DFT results

Q: What does HSE06 ΔSCF give for a Ga atom (bonded to 1 H at 1.83 Å and 4 N at 1.97 to 2.03 Å; bonded to the added H; 6.1 Å into the GaN from the interface at the Ga face (0001) of GaN) at interstitial H (charge -1; 5.5 Å into the GaN from the interface at the Ga face (0001) of GaN) in a stack of Al₀.₂₅Ga₀.₇₅N grown pseudomorphically on GaN(0001) (remark: atoms' shifts narrowly missed their lab check; one small model of the interface; the alloy is an ordered stand-in)?
A: The Ga 2p core-level shift (CLS) from the mean binding energy inside the GaN in the absence of the defect is -0.69 eV.

Q: What does r2SCAN ΔSCF give for a Ga atom (neighbours O at 1.82, 1.87, 1.90, 2.01 and 2.12 Å; nearest metal Zn at 2.84 Å) in amorphous InGaZnO_x (In/Ga/Zn molar ratio 3/1/2) (pristine structure from quench run 1) (remark: not checked against measurements; a learned potential made the glass)?
A: The gallium 2p core-level binding energy minus its mean value in the film without defects is 0.03 eV.

Task: estimate the r2SCAN ΔSCF result for a native gallium interstitial (Gaᵢ) in zinc blende GaP (charge +1, atom: Ga with 4 Ga at 2.57 Å and 6 P at 2.75 to 2.76 Å, part of the defect) (remark: such values missed their lab check, which had only other elements).
Answer: Ga 2p core-level shift relative to the perfect crystal 0.17 eV, initial-state component of the gallium 2p XPS chemical shift, referenced to the defect-free host 0.24 eV and core-hole screening component of the gallium 2p XPS chemical shift vs. the defect-free crystal -0.07 eV

Task: estimate the HSE06 ΔSCF on r2SCAN geometries result for a Ga atom (neighbours O at 1.91, 1.95, 2.06 and 2.06 Å; H at 1.57 Å; nearest metal Ga at 2.94 Å; 1.57 Å from the defect) at an O vacancy holding one H (charge +1; as H on metal; the missing O was bonded to 2 Ga and 1 Zn; nearest metals Ga at 1.9 Å, Zn at 2.4 Å, Ga at 2.9 Å, Ga at 3.0 Å and In at 3.5 Å) in amorphous form of InGaZnO₄ (remark: not checked against measurements; a learned potential made the glass; without the cell's charged background, about 0.2 eV higher per unit of positive charge).
Answer: gallium 2p core-level binding energy minus its mean value in the film without defects -0.37 eV

Task: estimate the PBEsol ΔSCF on r2SCAN geometries result for the gallium–lithium complex (Ga_{Si}–Liᵢ) in c-Si (charge 0, atom: Ga with 4 Si at 2.34 to 2.44 Å and 1 Li at 2.39 Å, part of the defect) (remark: such values missed their lab check, which had only other elements; one k-point can split like atoms by about 0.3 eV).
Answer: Ga 2p binding energy minus that of gallium substituting for silicon in charge state -1 0.54 eV

Task: estimate the r2SCAN ΔSCF result for the sulfur–vacancy complex (SO–VO) in monoclinic Ga₂O₃ (charge +2, on the O site with 4 Ga at 1.87 to 2.07 Å and the O site with 3 Ga at 1.84 to 1.94 Å, atom: Ga with 4 O at 1.84 to 2.16 Å and 1 S at 2.23 Å, 2.2 Å from the defect) (remark: such values missed their lab check, which had only other elements).
Answer: Ga 2p binding energy shift with respect to the corresponding site in the pristine bulk 0.94 eV, ΔE_B(Ga 2p) relative to the perfect-crystal Ga site average 0.89 eV, initial-state term of ΔE_B(Ga 2p) (defective minus perfect crystal, same site) 1.23 eV and final-state contribution to the Ga 2p core-level shift relative to the same site in the perfect crystal -0.29 eV

Task: estimate the PBEsol ΔSCF on r2SCAN geometries result for a vacancy of Ga next to interstitial H in CuAu-I ordered InGaAs2 [P-4m2] (In and Ga in alternate (001) planes (the real alloy is mostly random), charge -2, atom: Ga with 4 As at 2.42 to 2.52 Å, 4.1 Å from the defect) (remark: such values missed their lab check, which had only other elements; one k-point can split like atoms by about 0.3 eV).
Answer: Ga 2p core-level shift relative to the perfect crystal -0.56 eV

Task: estimate the r2SCAN ΔSCF result for a Ga atom (neighbours O at 1.84, 1.95, 1.96 and 1.98 Å; H at 1.76 Å; nearest metal In at 2.95 Å; 1.76 Å from the defect) at an O vacancy holding one H (charge +1; as H on metal; the missing O was bonded to 1 In and 2 Ga; nearest metals Ga at 2.1 Å, In at 2.3 Å, Ga at 2.7 Å, Ga at 3.3 Å and In at 3.5 Å) in In-Ga-O in the amorphous phase (In:Ga at. ratio 3:1) (remark: not checked against measurements; a learned potential made the glass; without the cell's charged background, about 0.2 eV higher per unit of positive charge).
Answer: gallium 2p core-level binding energy minus its mean value in the film without defects 0.27 eV

Q: What does PBEsol ΔSCF on HSE06 geometries give for a Ga atom (bonded to 1 O at 1.84 Å and 3 N at 1.93 to 1.95 Å; 1.1 Å into the Al0.25Ga0.75N from the interface at the Ga face (0001) of Al0.25Ga0.75N) in a stack of Al₂O₃-on-Al₀.₂₅Ga₀.₇₅N heterostructure with (0001) substrate orientation (remark: atoms' shifts narrowly missed their lab check; one small model of the interface; the glass has partly ordered)?
A: The Ga 2p core-level shift with respect to the mean binding energy in the Al₀.₂₅Ga₀.₇₅N interior is 0.19 eV, the initial-state ΔBE(Ga 2p) vs. mean line in the Al₀.₂₅Ga₀.₇₅N interior is -0.03 eV and the final-state part of the Ga 2p CLS (vs. Al₀.₂₅Ga₀.₇₅N interior mean) is 0.22 eV.

Q: What does r2SCAN ΔSCF give for a Ga atom (with a share of the trapped electrons; neighbours O at 1.91, 1.92 and 1.94 Å; nearest metal Ga at 2.40 Å; 2.02 Å from the defect) at an O vacancy holding one H (charge -1; as H on metal; the missing O was bonded to 2 Ga and 1 Zn; nearest metals Ga at 1.3 Å, Ga at 2.0 Å, Zn at 2.1 Å, Ga at 3.1 Å and Ga at 3.3 Å) in Ga-Zn-O in the amorphous phase (Ga:Zn at. ratio 2:1) (remark: not checked against measurements; a learned potential made the glass; metals trap two of the electrons, and in HSE06 such forms are almost never as stable as charge +1; without the cell's charged background, about 0.2 eV higher per unit of positive charge)?
A: The gallium 2p core-level binding energy minus its mean value in the film without defects is -0.20 eV.

Task: estimate the r2SCAN ΔSCF result for a Ga atom (with a share of the trapped electrons; neighbours O at 1.80, 1.88 and 1.91 Å; nearest metal In at 2.87 Å; 1.67 Å from the defect) at an O vacancy (charge 0; the missing O was bonded to 2 In, 1 Ga and 1 Zn; nearest metals Ga at 1.7 Å, In at 2.1 Å, In at 2.4 Å, Zn at 2.7 Å and Zn at 2.9 Å) in amorphous InGaZnO_x (In/Ga/Zn molar ratio 2/1/3) (remark: not checked against measurements; a learned potential made the glass; it may ionize in a larger cell).
Answer: gallium 2p core-level binding energy minus its mean value in the film without defects -1.28 eV

Task: estimate the LAK ΔSCF on r2SCAN geometries result for a Ga atom (neighbours O at 1.85, 1.88, 1.95, 1.96 and 2.01 Å; nearest metal Zn at 2.80 Å) in amorphous InGaZnO_x (In/Ga/Zn molar ratio 1/1/2) (pristine structure from quench run 1) (remark: not checked against measurements; a learned potential made the glass).
Answer: gallium 2p core-level binding energy minus its mean value in the film without defects -0.19 eV

Q: What does r2SCAN ΔSCF give for a Ga atom (with a share of the trapped electrons; neighbours O at 1.85, 1.89 and 1.99 Å; nearest metal Ga at 2.53 Å; 1.61 Å from the defect) at an O vacancy (charge 0; the missing O was bonded to 3 Ga; nearest metals Ga at 1.4 Å, Ga at 1.6 Å, Ga at 3.3 Å, Zn at 3.3 Å and Zn at 3.3 Å) in amorphous In-Ga-Zn oxide (In:Ga:Zn = 1:3:2) (remark: not checked against measurements; a learned potential made the glass)?
A: The gallium 2p core-level binding energy minus its mean value in the film without defects is -0.37 eV.

Q: What does PBEsol ΔSCF on r2SCAN geometries give for Mo on Ga's site in wurtzite GaN [P63mc] (charge +3, atom: Ga with 4 N at 1.91 to 2.08 Å, 3.3 Å from the defect) (remark: such values missed their lab check, which had only other elements)?
A: The Ga 2p core-level shift relative to the perfect crystal is 1.33 eV.

Q: What does HSE06 ΔSCF on r2SCAN geometries give for a Ga atom (with a share of the trapped electrons; neighbours O at 1.88, 1.90 and 1.96 Å; nearest metal In at 2.73 Å; 1.24 Å from the defect) at an O vacancy (charge 0; the missing O was bonded to 1 In and 2 Ga; nearest metals Ga at 1.2 Å, In at 1.9 Å, Ga at 2.1 Å, Ga at 3.3 Å and Zn at 3.4 Å) in amorphous InGaZnO_x (In/Ga/Zn molar ratio 2/1/2) (remark: not checked against measurements; a learned potential made the glass; it may ionize in a larger cell)?
A: The gallium 2p core-level binding energy minus its mean value in the film without defects is -1.00 eV.

Task: estimate the r2SCAN ΔSCF result for a Ga atom (with a share of the trapped electrons; neighbours O at 1.86, 1.93 and 1.97 Å; nearest metal In at 2.76 Å; 3.13 Å from the defect) at interstitial H (charge -1; as a hydroxyl; nearest metals Zn at 2.5 Å, Ga at 2.8 Å, In at 2.8 Å, In at 3.0 Å and In at 3.0 Å) in amorphous InGaZnO_x (In/Ga/Zn molar ratio 2/1/1) (remark: not checked against measurements; a learned potential made the glass; it may ionize in a larger cell; metals trap two of the electrons, and in HSE06 such forms are almost never as stable as charge +1; without the cell's charged background, about 0.2 eV higher per unit of positive charge).
Answer: gallium 2p core-level binding energy minus its mean value in the film without defects -0.50 eV